DFT results

3C polytype of SiC (F-43m) with sulfur substituting for 3.12% of the silicon at a dopant density of 1.5×10²¹ cm⁻³, ordered doping, neutral 3m-symmetry centers, lattice parameters constrained to undoped r2SCAN values, excluding spin-orbit coupling | HSE06 on r2SCAN geometries (remark: not checked against measurements) | conduction electron group velocity as a fraction of the undoped band's at the filling level for one electron per dopant atom, corrected for folding by the dopant superlattice: 0.89 | unfolded conduction-band spectral weight at the Fermi level expected for one electron per dopant: 74 % | S character of the conduction band at the Fermi level corresponding to one electron per dopant: 8.1 % | projected weight of the undoped conduction band on the atom to be replaced, at the level one electron per dopant would reach: 2.2 %
MgZnO2 (Pmc21) with Sn on 3.12% of the Mg sites (6.6×10²⁰ cm⁻³), ordered alloy, periodic array of neutral dopants, at the undoped r2SCAN lattice, no spin-orbit coupling | TASK on r2SCAN geometries (remark: not checked against measurements) | conduction electron group velocity as a fraction of the undoped band's at the filling level for one electron per dopant atom, corrected for folding by the dopant superlattice: 0.90 | unfolded conduction-band spectral weight at the Fermi level expected for one electron per dopant: 85 % | Sn character of the conduction band at the Fermi level corresponding to one electron per dopant: 3.3 % | projected weight of the undoped conduction band on the atom to be replaced, at the level one electron per dopant would reach: 0.3 %
MgZnO2 (Pmc21) with Si on 6.25% of the Zn sites (1.3×10²¹ cm⁻³), ordered alloy, periodic array of neutral dopants, at the undoped r2SCAN lattice, no spin-orbit coupling | LAK on r2SCAN geometries (remark: not checked against measurements) | Fermi velocity relative to that of the undoped band, corrected for supercell zone folding: 0.98 | fraction of spectral weight remaining in the unfolded band at the Fermi surface (FS): 94 % | Si contribution to the band at the Fermi level: 0.9 % | Fermi-surface band character from the original atom on the dopant site, before substitution: 1.9 %
cubic BN (F-43m) with Se at 1.56% of the N positions and a dopant density of 1.3 × 10²¹ /cm³, without spin-orbit coupling, periodic arrangement of neutral dopant atoms, undoped bulk r2SCAN cell dimensions | TASK on r2SCAN geometries (remark: not checked against measurements) | Fermi velocity relative to that of the undoped band, corrected for supercell zone folding: 0.99 | fraction of spectral weight remaining in the unfolded band at the Fermi surface (FS): 91 % | Se contribution to the band at the Fermi level: 4.0 % | Fermi-surface band character from the original atom on the dopant site, before substitution: 0.6 %
bulk SiGe (F-43m) in which 3.12% of the germanium sites are occupied by zinc (impurity density 7.3×10²⁰ cm⁻³), ordered alloy phase, periodic dopants in the neutral charge state, undoped r2SCAN lattice vectors, spin-orbit effects omitted | LAK on r2SCAN geometries (remark: not checked against measurements; the band is ill-defined at some k-points; the mass is rough, as the band is strongly mixed) | Fermi velocity relative to that of the undoped band, corrected for supercell zone folding: 0.94
bulk ZnSe (F-43m) in which 3.12% of the zinc sites are occupied by aluminum (impurity density 6.9×10²⁰ cm⁻³), without spin-orbit coupling, periodic arrangement of neutral dopant atoms, undoped bulk r2SCAN cell dimensions | LAK on r2SCAN geometries (remark: not checked against measurements) | Fermi velocity relative to that of the undoped band, corrected for supercell zone folding: 0.98 | fraction of spectral weight remaining in the unfolded band at the Fermi surface (FS): 96 % | Al contribution to the band at the Fermi level: 3.1 % | Fermi-surface band character from the original atom on the dopant site, before substitution: 1.4 %
In2O3 (Ia-3) with Pb on 1.56% of the In sites (4.8×10²⁰ cm⁻³), periodic array of neutral dopants, site beside 6 O, at the undoped r2SCAN lattice, site symmetry 2, no spin-orbit coupling | r2SCAN (remark: not checked against measurements; another form is close in energy, and other methods may prefer it; the mass is rough, as the band is strongly mixed) | Fermi velocity relative to that of the undoped band, corrected for supercell zone folding: 0.77
GaSb (F-43m) with C on 1.56% of the Ga sites (2.7×10²⁰ cm⁻³), periodic array of neutral dopants, at the undoped r2SCAN+rVV10 lattice, no spin-orbit coupling | r2SCAN (remark: not checked against measurements) | conduction electron group velocity as a fraction of the undoped band's at the filling level for one electron per dopant atom, corrected for folding by the dopant superlattice: 0.87 | unfolded conduction-band spectral weight at the Fermi level expected for one electron per dopant: 84 % | C character of the conduction band at the Fermi level corresponding to one electron per dopant: 1.9 % | projected weight of the undoped conduction band on the atom to be replaced, at the level one electron per dopant would reach: 0.8 %
InAlP2 (space group P-4m2) in which Ge replaces 3.12% of the In atoms (3.4×10²⁰ cm⁻³), ordered alloy phase, periodic dopants in the neutral charge state, undoped r2SCAN lattice vectors, spin-orbit effects omitted | TASK on r2SCAN geometries (remark: not checked against measurements) | conduction electron group velocity as a fraction of the undoped band's at the filling level for one electron per dopant atom, corrected for folding by the dopant superlattice: 0.89 | unfolded conduction-band spectral weight at the Fermi level expected for one electron per dopant: 100 % | Ge character of the conduction band at the Fermi level corresponding to one electron per dopant: 4.2 % | projected weight of the undoped conduction band on the atom to be replaced, at the level one electron per dopant would reach: 1.3 %
InP (F-43m) with Al on 3.12% of the In sites (6.1×10²⁰ cm⁻³), periodic array of neutral dopants, at the undoped r2SCAN+rVV10 lattice, no spin-orbit coupling | HSE06 on r2SCAN geometries (remark: not checked against measurements) | conduction electron group velocity as a fraction of the undoped band's at the filling level for one electron per dopant atom, corrected for folding by the dopant superlattice: 0.99 | unfolded conduction-band spectral weight at the Fermi level expected for one electron per dopant: 99 % | Al character of the conduction band at the Fermi level corresponding to one electron per dopant: 1.0 % | projected weight of the undoped conduction band on the atom to be replaced, at the level one electron per dopant would reach: 1.8 %
α-Ga2O3 (R-3c) with 1.56 % of the Ga atoms substituted by Si, i.e. 6.5×10²⁰ Si per cm³, without spin-orbit coupling, periodic arrangement of neutral dopant atoms, undoped bulk r2SCAN cell dimensions | r2SCAN (remark: not checked against measurements) | Fermi velocity relative to that of the undoped band, corrected for supercell zone folding: 1 | fraction of spectral weight remaining in the unfolded band at the Fermi surface (FS): 99 % | Si contribution to the band at the Fermi level: 0.4 % | Fermi-surface band character from the original atom on the dopant site, before substitution: 0.8 %